[PBEsol] Ag2HgSbTe4 [#121]: calculated E_gap = 0.00 eV